Simulation summary

Q: What does DFT (PBEsol) give for trigonal intermetallic Sc2AgGa3 (No. 156)?
A: The volume is 17.9 Å^3/atom.